First-principles data

crystal; space group; system; functional; remark; result
Sr2IrH5; I4mm; +1.2% uniaxial strain along [001]; PET-OMAD-S (machine-learned potential); without LO-TO splitting; top optical phonon 1923 cm⁻¹
orthorhombic ZnGaSnBi2Sb; No. 44; -; r²SCAN+SOC; -; volume 33 Å³ per atom
K2BaMnBr6; P-3m1; -; SCAN+rVV10; doubtful; hole mass (harmonic mean over directions) 2.328 m_e
orthorhombic ZnGeO3; No. 38; uniaxially strained by +1% along [010]; GGA-PBEsol; -; "energy relative to the unstrained cell 0.790 meV/atom; uniaxial stress, positive in tension 1.978 GPa"
Ba2SbH; P4/nmm; -; r²SCAN; -; energy of formation -1.1 eV per atom
Al4Se3S2; C2/m; on the lattice of In4Se3S2; GGA-PBEsol; -; density of states within about 0.2 eV of the Fermi level 0.272 states/eV per atom
cubic Fe3PdN; No. 221; -; SCAN; -; volume 11 Å³ per atom
orthorhombic FrMnBr2Cl; No. 63; -; MGGAC; not the ground state; net moment 1.0 μB per atom
rhombohedral WS2; -; biaxial ε∥ = +3%, (0001) plane; r²SCAN+D3(BJ); -; "energy relative to the unstrained cell 29.43 meV/atom; mean in-plane stress, positive in tension 8.468 GPa"
orthorhombic BeMg2ZnSeTe3; No. 38; -; HSE; -; "calculated smallest direct gap 2.205 eV; hole mass (harmonic mean over directions) 0.377 m_e; shear modulus (Hill average) 20.80 GPa; Young's modulus (Hill average) 54.42 GPa; Poisson's ratio (Hill average) 0.308; longitudinal speed of sound in a polycrystal 4.145 km/s"
rhombohedral MoGeO2; No. 166; uniaxially strained by -3% along [11-20]; r²SCAN; doubtful; energy relative to the unstrained cell 6.782 meV/atom
tetragonal ScIrRhSi2; No. 119; -; GGA-PBEsol; -; volume 15 Å³ per atom
Nb2CN; Pmma; -; HSE; -; calculated band gap 0.0 eV
orthorhombic LaAgGa2Al; No. 44; -; SCAN; -; density of states within about 0.2 eV of the Fermi level 0.240 states/eV per atom
rhombohedral NaZnSeH; No. 166; biaxial ε∥ = +0.75%, (11-20) plane; M06-SX; -; calculated smallest direct gap 3.655 eV
rhombohedral ordered PbSe0.8Te0.2; No. 160; -; PET-OMat-S (machine-learned potential); -; energy of formation -0.4 eV per atom
trigonal AgI; No. 164; -; HSE06+D3; -; lowest optical phonon at the zone centre (negative if imaginary) 16.70 cm⁻¹
trigonal ScAlPAs; No. 156; -; WC; -; volume 24 Å³ per atom
trigonal CGe8Si3; No. 156; -; HSE; -; energy of formation 0.3 eV per atom
tetragonal ZnGa2SiP4; No. 121; -; rev-vdW-DF2; -; volume 20 Å³ per atom
tetragonal MgZn4SSe4; No. 119; uniaxially strained by +2% along [001]; GGA-PBEsol; -; volume 22 Å³ per atom
WIr2; Cmcm; on the lattice of WNi2; r²SCAN; -; "density of states within about 0.2 eV of the Fermi level 0.520 states/eV per atom; Drude plasma energy (mean over directions) 5.770 eV; resistivity times mean free path, ρλ (mean over directions) 8.964 10⁻¹⁶ Ω m²"
monoclinic TaWMo4; No. 12; -; r²SCAN; -; volume 16 Å³ per atom
Cs2TlCl3; Immm; -0.75% biaxial strain in the (001) plane; HSE; -; lowest optical phonon at the zone centre (negative if imaginary) -44.30 cm⁻¹
Sc2PdGa3; P3m1; -; GGA-PBEsol; -; bulk modulus 89 GPa
triclinic Ca2SnGeCl8; No. 2; -; r²SCAN+rVV10; -; volume 28 Å³ per atom
tetragonal In3P2Sb; No. 115; -; GGA-PBEsol; -; volume 28 Å³ per atom
tetragonal Pd2AuZn3; No. 123; at p = 10 GPa; PBEsol+SOC; -; calculated band gap 0.0 eV
rhombohedral KBrCl2; No. 166; -; GGA-PBEsol; -; volume 40 Å³ per atom
trigonal Pt3Au2; No. 164; biaxial ε∥ = +3%, (11-20) plane; r²SCAN; -; strain normal to the (11-20) plane -2.469 %
hexagonal HfZrNbN3; No. 187; -; GGA-PBEsol; -; volume 11 Å³ per atom
Ta2BeCo3; R-3m; on the lattice of Ta2BeNb3; r²SCAN; without LO-TO splitting; top optical phonon 339 cm⁻¹